Y2O2Te (space group I4/mmm), +2% biaxial strain in the (001) plane / GW (G0W0@PBE) / theoretical band gap: 2.06 eV